Computed values

formula & case & functional & remark & result \\
\hline
outward diffusive transport of N at the mixed Si–Ti termination of TiSi(210) & axes b < c < a, 1.0 N atoms/nm², from its most stable site 2.15 to 4.3 Å deep to that up to 2.15 Å deep & RPBE + harmonic transition-state theory on rescaled rev-vdW-DF2 geometries and vibrations & not checked against measurements & lg(k/s⁻¹) at 200 °C 5.2; lg(k/s⁻¹) at 300 °C 6.5; lg(k/s⁻¹) at 400 °C 7.4 \\
inward diffusion of F at the Cu(111) surface & the most weakly bound atom of an adsorbed layer of 5.9 F atoms/nm² (3 per cell), with the others left on the surface, from its most stable site on the surface to that up to 2.15 Å deep & RPBE + harmonic transition-state theory on rescaled rev-vdW-DF2 geometries and vibrations & not checked against measurements; a lower route may have been missed; rough, as the saddle is mainly a motion of other atoms; the saddle leads to a state with another adatom moved & lg(k/s⁻¹) at 200 °C -12.3; lg(k/s⁻¹) at 300 °C -8.0; lg(k/s⁻¹) at 400 °C -4.9 \\
F out-diffusion at the W(110) surface & 6 F adatoms per cell (10.5 nm⁻²), the most weakly bound one resurfacing from its preferred site at most 2.15 Å deep to its preferred surface site while the rest remain adsorbed & r2SCAN+rVV10 + harmonic transition-state theory on rescaled rev-vdW-DF2 geometries and vibrations & not checked against measurements; the saddle leads to a state with another adatom moved & lg(k/s⁻¹) at 200 °C 11.7; lg(k/s⁻¹) at 300 °C 11.9; lg(k/s⁻¹) at 400 °C 12.0 \\
SiO$_2$ glass with six Si atoms per OH group (represented by Si$_{36}$O$_{75}$H$_6$) & reaction Si-O + H2S → Si-SH + H-O of one molecule with one Si-O bond, one site picked for a low-lying product, d(Si–O) = 1.61 Å, ∠Si–O–Si = 141°, attacked Si bound to 4 O, leaving O to 2 Si & transition-state theory on r2SCAN+rVV10 & not checked against measurements; the glass is a bond-switching model; may be several orders of magnitude too high; no tunnelling or back reaction & common logarithm of the rate constant in s⁻¹ at T = 25 °C, given a molecule neighboring the bond -18.0; log10 per-bond rate (s⁻¹, equilibrated with 1 bar of gas, 25 °C) -21.5 \\
F diffusion into the Si-terminated (112) surface of tetragonal WSi$_2$ & weakest-bound atom of a 4.8 atoms/nm² F adlayer (4 per supercell), from its preferred adsorption site to its preferred subsurface site in the top 2.15 Å, others still adsorbed & RPBE + harmonic transition-state theory on rescaled rev-vdW-DF2 geometries and vibrations & not checked against measurements; the saddle leads to a state with another adatom moved & lg(k/s⁻¹) at 200 °C -44.3; lg(k/s⁻¹) at 300 °C -34.5; lg(k/s⁻¹) at 400 °C -27.6 \\
outward diffusion of B at the Si-terminated C49-TiSi2(021) surface & axes a < c < b, 1.2 B atoms/nm², from its most stable site 2.37 to 4.73 Å deep to that up to 2.37 Å deep & BEEF-vdW + harmonic transition-state theory on rescaled rev-vdW-DF2 geometries and vibrations & not checked against measurements; the real surface would probably be partly covered by its own adatoms; a host atom moved far off its site; the saddle leads to a state with a displaced host atom & lg(k/s⁻¹) at 200 °C 0.2; lg(k/s⁻¹) at 300 °C 2.5; lg(k/s⁻¹) at 400 °C 4.0 \\
GeS$_2$ in the amorphous state & reaction S-S + HBr → S-Br + H-S of one molecule with one S-S bond, at one 2.06 Å bond picked for a low product, with the attacked S bonded to 1 S and 1 Ge, and the leaving S to 1 S and 1 Ge at an angle of 114° to the bond & transition-state theory on r2SCAN+rVV10 & not checked against measurements; a learned potential made the glass; may be several orders of magnitude too high; no tunnelling or back reaction & common logarithm of the rate constant in s⁻¹ at T = 25 °C, given a molecule neighboring the bond -19.2; log10 per-bond rate (s⁻¹, equilibrated with 1 bar of gas, 25 °C) -19.2 \\
F diffusion into the Si-terminated (112) surface of tetragonal MoSi$_2$ & weakest-bound atom of a 4.8 atoms/nm² F adlayer (4 per supercell), from its preferred adsorption site to its preferred subsurface site in the top 2.15 Å, others still adsorbed & RPBE + harmonic transition-state theory on rescaled rev-vdW-DF2 geometries and vibrations & not checked against measurements; the highest saddle may be that of a move along the surface; the saddle leads to a state with a displaced host atom & lg(k/s⁻¹) at 200 °C -39.5; lg(k/s⁻¹) at 300 °C -30.4; lg(k/s⁻¹) at 400 °C -24.0 \\
O diffusion toward the bulk at the Ru(0001) surface & weakest-bound atom of a 15.7 atoms/nm² O adlayer (9 per supercell), from its preferred adsorption site to its preferred subsurface site in the top 2.15 Å, others still adsorbed & rev-vdW-DF2 + harmonic transition-state theory & not checked against measurements & lg(k/s⁻¹) at 200 °C -38.1; lg(k/s⁻¹) at 300 °C -29.2; lg(k/s⁻¹) at 400 °C -22.9 \\
inward diffusion of O on N-terminated ε-TaN (10$\bar{1}$1) & weakest-bound atom of a 4.8 atoms/nm² O adlayer (4 per supercell), from its preferred adsorption site to its preferred subsurface site in the top 2.15 Å, others still adsorbed & BEEF-vdW + harmonic transition-state theory on rescaled rev-vdW-DF2 geometries and vibrations & not checked against measurements; the saddle leads to a state with a displaced host atom; the saddle leads to a state with another adatom moved & lg(k/s⁻¹) at 200 °C -19.1; lg(k/s⁻¹) at 300 °C -13.5; lg(k/s⁻¹) at 400 °C -9.6 \\
outward hopping of B at the Al termination of NiAl(100) & 1.5 B atoms/nm², from the lowest-energy site at a depth of 2.15–4.3 Å to the lowest-energy site within 2.15 Å below the surface & BEEF-vdW + harmonic transition-state theory on rescaled rev-vdW-DF2 geometries and vibrations & not checked against measurements; run without spin, though it may be magnetic; a lower route may have been missed & lg(k/s⁻¹) at 200 °C 10.6; lg(k/s⁻¹) at 300 °C 11.0; lg(k/s⁻¹) at 400 °C 11.3 \\
inward diffusion of H at the Pt(111) surface & the most weakly bound atom of an adsorbed layer of 10.6 H atoms/nm² (5 per cell), with the others left on the surface, from its most stable site on the surface to that up to 2.15 Å deep, no tunneling & BEEF-vdW + harmonic transition-state theory on rescaled rev-vdW-DF2 geometries and vibrations & not checked against measurements & lg(k/s⁻¹) at 200 °C 4.7; lg(k/s⁻¹) at 300 °C 6.1; lg(k/s⁻¹) at 400 °C 7.2 \\
diffusion of F toward the bulk at the stepped Rh(211) surface & 1.4 F atoms per nm², from the lowest-energy adsorption site to the lowest-energy subsurface site at depth ≤ 2.15 Å & rev-vdW-DF2 + harmonic transition-state theory & not checked against measurements; the saddle leads to a state with a displaced host atom & lg(k/s⁻¹) at 200 °C -32.6; lg(k/s⁻¹) at 300 °C -24.8; lg(k/s⁻¹) at 400 °C -19.2 \\
outward diffusion of H at the ferromagnetic Ni(111) surface & adsorbed H at 14.7 nm⁻² (7/cell), least-bound atom only, rest left on the surface, outward from its best site 2.15–4.3 Å into the slab to its best site in the top 2.15 Å, tunnelling omitted & rev-vdW-DF2 + harmonic transition-state theory & not checked against measurements & lg(k/s⁻¹) at 200 °C 7.7; lg(k/s⁻¹) at 300 °C 8.6; lg(k/s⁻¹) at 400 °C 9.3 \\
amorphous Ta2O5 & reaction Ta-O + HCl → Ta-Cl + H-O of one molecule with one Ta-O bond, at one 1.89 Å bond picked for a low transition state, with the attacked Ta bonded to 5 O, and the leaving O to 2 Ta at an angle of 160° to the bond & transition-state theory on r2SCAN+rVV10 & not checked against measurements; a learned potential made the glass; may be several orders of magnitude too high; the search is unsure in glasses with a metal; rough, as the saddle's unstable mode wasn't resolved; the attacked bond doesn't fully break; a higher saddle may lie on the way; no tunnelling or back reaction & common logarithm of the rate constant in s⁻¹ at T = 25 °C, given a molecule neighboring the bond 9.3; log10 per-bond rate (s⁻¹, equilibrated with 1 bar of gas, 25 °C) 0.1 \\
outward diffusion of H at the Mo(110) surface & the most weakly bound atom of an adsorbed layer of 10.7 H atoms/nm² (6 per cell), with the others left on the surface, from its most stable site up to 2.15 Å deep to that on the surface, no tunneling & rev-vdW-DF2 + harmonic transition-state theory & not checked against measurements; rough, as the saddle is mainly a motion of other atoms; the saddle leads to a state with another adatom moved & lg(k/s⁻¹) at 200 °C 13.0; lg(k/s⁻¹) at 300 °C 13.1; lg(k/s⁻¹) at 400 °C 13.1 \\
outward hopping of S at the Si termination of ZrSi$_2$(021) & axis convention c < a < b, Γ_S = 1.6 nm⁻², subsurface (0–2.58 Å) to surface, between the most stable sites & RPBE + harmonic transition-state theory on rescaled rev-vdW-DF2 geometries and vibrations & not checked against measurements; metastable, as a structure with a displaced host atom lies over 1 eV lower & lg(k/s⁻¹) at 200 °C 10.0; lg(k/s⁻¹) at 300 °C 10.5; lg(k/s⁻¹) at 400 °C 10.9 \\
inward diffusion of Si at the Al-terminated θ-CuAl2(001) surface & 1.4 Si atoms/nm², from its most stable site on the surface to that 2.15 to 5 Å deep & BEEF-vdW + harmonic transition-state theory on rescaled rev-vdW-DF2 geometries and vibrations & not checked against measurements; rough, as the saddle is mainly a motion of other atoms; the saddle leads to a state with a displaced host atom & lg(k/s⁻¹) at 200 °C -7.9; lg(k/s⁻¹) at 300 °C -4.4; lg(k/s⁻¹) at 400 °C -1.8 \\
InGaZnO$_4$ in the amorphous state & reaction In-O + NH3 → In-NH2 + H-O of one molecule with one In-O bond, at one 2.27 Å bond picked for a low product, with the attacked In bonded to 5 O, and the leaving O to 1 Ga, 2 Zn and 1 In at angles of 90°, 95° and 118° to the bond & transition-state theory on r2SCAN+rVV10 & not checked against measurements; a learned potential made the glass; other bonds change too; the search is unsure in glasses with a metal; includes the molecule's move from another atom, where it may react more easily; the attacked bond doesn't fully break; no tunnelling or back reaction & common logarithm of the rate constant in s⁻¹ at T = 400 °C, given a molecule neighboring the bond -1.0; common logarithm of the rate constant in s⁻¹ at T = 900 °C, given a molecule neighboring the bond 5.0 \\
TiSi$_2$O$_6$ in the amorphous state & reaction Ti-O + NH3 → Ti-NH2 + H-O of one molecule with one Ti-O bond, attack at the Ti of one TiO5 unit, 1.79 Å bond taken as typical, leaving O shared by 2 Ti with a bridging angle of 120° & transition-state theory on r2SCAN+rVV10 & not checked against measurements; a learned potential made the glass; other bonds change too; may be several orders of magnitude too high; the search is unsure in glasses with a metal; the attacked bond doesn't fully break; a higher saddle may lie on the way; no tunnelling or back reaction & common logarithm of the rate constant in s⁻¹ at T = 25 °C, given a molecule neighboring the bond -13.6; log10 per-bond rate (s⁻¹, equilibrated with 1 bar of gas, 25 °C) -13.6 \\
outward diffusive transport of N at the mixed Al–Ru termination of RuAl(110) & most weakly bound atom of a 5.3 atoms/nm² N adlayer (4 per cell), the rest remaining adsorbed, from its most stable site at a depth of 2.15–4.3 Å to its most stable subsurface site within 2.15 Å of the surface & r2SCAN+rVV10 + harmonic transition-state theory on rescaled rev-vdW-DF2 geometries and vibrations & not checked against measurements; the slab may have a lower magnetic state & lg(k/s⁻¹) at 200 °C -10.0; lg(k/s⁻¹) at 300 °C -5.9; lg(k/s⁻¹) at 400 °C -3.1 \\
outward diffusion of N at the Al/Ir-terminated IrAl(110) surface & the most weakly bound atom of an adsorbed layer of 5.9 N atoms/nm² (3 per cell), with the others left on the surface, from its most stable site 2.15 to 4.3 Å deep to that up to 2.15 Å deep & r2SCAN+rVV10 + harmonic transition-state theory on rescaled rev-vdW-DF2 geometries and vibrations & not checked against measurements; the layer reconstructs the surface, and other reconstructions may be lower; a whole plane shifted sideways, so it may depend on the slab's size & lg(k/s⁻¹) at 200 °C 1.4; lg(k/s⁻¹) at 300 °C 3.4; lg(k/s⁻¹) at 400 °C 4.8 \\
N diffusion into the Si-terminated NbSi$_2$(10$\bar{1}$2) surface & weakest-bound atom of a 4.9 atoms/nm² N adlayer (5 per supercell), from its preferred adsorption site to its preferred subsurface site in the top 2.15 Å, others still adsorbed & BEEF-vdW + harmonic transition-state theory on rescaled rev-vdW-DF2 geometries and vibrations & not checked against measurements & lg(k/s⁻¹) at 200 °C 1.8; lg(k/s⁻¹) at 300 °C 3.8; lg(k/s⁻¹) at 400 °C 5.2 \\
inward diffusion of F at the Si-terminated TaSi2(10-12) surface & the most weakly bound atom of an adsorbed layer of 9.8 F atoms/nm² (10 per cell), with the others left on the surface, from its most stable site on the surface to that up to 2.15 Å deep & r2SCAN+rVV10 + harmonic transition-state theory on rescaled rev-vdW-DF2 geometries and vibrations & not checked against measurements; the layer reconstructs the surface, and other reconstructions may be lower; metastable, as a structure with a displaced host atom lies lower; a lower minimum on the outer side makes the barrier from there higher; the saddle leads to a state with another adatom moved & lg(k/s⁻¹) at 200 °C -23.4; lg(k/s⁻¹) at 300 °C -17.1; lg(k/s⁻¹) at 400 °C -12.7 \\
hydrogenated a-C containing 36 atom % H (C$_{96}$H$_{54}$ supercell) & reaction C=C + NH3 → C(NH2)-CH of one molecule with one C=C bond, at one 1.35 Å bond picked for a low transition state and for a low product, with the attacked C bonded to 1 H and 2 C, and the double bond's other C to 1 H and 2 C at angles of 118° and 126° to the bond & transition-state theory on r2SCAN+rVV10 & not checked against measurements; the glass is a bond-switching model; may be several orders of magnitude too high; no tunnelling or back reaction & common logarithm of the rate constant in s⁻¹ at T = 25 °C, given a molecule neighboring the bond -22.5; log10 per-bond rate (s⁻¹, equilibrated with 1 bar of gas, 25 °C) -22.6 \\
outward diffusion of B at the Nb(110) surface & 1.6 B atoms/nm², from its most stable site 2.15 to 4.3 Å deep to that up to 2.15 Å deep & RPBE + harmonic transition-state theory on rescaled rev-vdW-DF2 geometries and vibrations & not checked against measurements & lg(k/s⁻¹) at 200 °C 1.1; lg(k/s⁻¹) at 300 °C 3.2; lg(k/s⁻¹) at 400 °C 4.7 \\
inward diffusion of F at the Ni-terminated δ-Ni2Si(100) surface & axes b < a < c, the most weakly bound atom of an adsorbed layer of 5.7 F atoms/nm² (3 per cell), with the others left on the surface, from its most stable site on the surface to that up to 2.15 Å deep & rev-vdW-DF2 + harmonic transition-state theory & not checked against measurements; the saddle leads to a state with another adatom moved & lg(k/s⁻¹) at 200 °C -20.5; lg(k/s⁻¹) at 300 °C -14.8; lg(k/s⁻¹) at 400 °C -10.7 \\
As$_2$Se$_3$ in the amorphous state & reaction As-Se + NH3 → As-NH2 + H-Se of one molecule with one As-Se bond, attack at the As of one AsSe3 unit, 2.41 Å bond taken as typical, leaving Se shared by 2 As with a bridging angle of 94° & transition-state theory on r2SCAN+rVV10 & not checked against measurements; a learned potential made the glass; other bonds change too; may be several orders of magnitude too high; includes the molecule's move from another atom, where it may react more easily; a higher saddle may lie on the way; no tunnelling or back reaction & common logarithm of the rate constant in s⁻¹ at T = 25 °C, given a molecule neighboring the bond -15.6 \\
Cl diffusion into the Si-terminated IrSi(011) surface & axis setting b < a < c, 1.3 Cl atoms nm⁻², from the most stable adsorption site to that in the 0–2.15 Å depth window & r2SCAN+rVV10 + harmonic transition-state theory on rescaled rev-vdW-DF2 geometries and vibrations & not checked against measurements; a whole plane shifted sideways, so it may depend on the slab's size; the saddle leads to a state with a displaced host atom & lg(k/s⁻¹) at 200 °C -67.3; lg(k/s⁻¹) at 300 °C -53.5; lg(k/s⁻¹) at 400 °C -43.8 \\
S out-diffusion at the Ti(0001) surface & 1.9 S atoms/nm², from the lowest-energy site at a depth of 2.15–4.3 Å to the lowest-energy site within 2.15 Å below the surface & rev-vdW-DF2 + harmonic transition-state theory & not checked against measurements; magnetic, but relaxed without spin & lg(k/s⁻¹) at 200 °C -3.4; lg(k/s⁻¹) at 300 °C -0.6; lg(k/s⁻¹) at 400 °C 1.4 \\
outward hopping of F at the Sc termination of ScSi(010) & c < a < b setting, F overlayer of 10.3 nm⁻² (6/cell), least-bound adatom moving from its lowest-energy site at 2.15–4.3 Å depth to its lowest-energy site at ≤ 2.15 Å, the rest remaining on the surface & r2SCAN+rVV10 + harmonic transition-state theory on rescaled rev-vdW-DF2 geometries and vibrations & not checked against measurements; a whole plane shifted sideways, so it may depend on the slab's size; the saddle leads to a state with a displaced host atom; the saddle leads to a state with another adatom moved & lg(k/s⁻¹) at 200 °C -2.9; lg(k/s⁻¹) at 300 °C -0.1; lg(k/s⁻¹) at 400 °C 1.8 \\
amorphous GeSe & reaction Ge-Se + HF → Ge-F + H-Se of one molecule with one Ge-Se bond, at one 2.55 Å bond picked for a low transition state, with the attacked Ge bonded to 2 Se, and the leaving Se to 2 Ge at an angle of 107° to the bond & transition-state theory on r2SCAN+rVV10 & not checked against measurements; a learned potential made the glass; may be several orders of magnitude too high; the attacked bond doesn't fully break; no tunnelling or back reaction & common logarithm of the rate constant in s⁻¹ at T = 25 °C, given a molecule neighboring the bond 3.5; log10 per-bond rate (s⁻¹, equilibrated with 1 bar of gas, 25 °C) 2.6 \\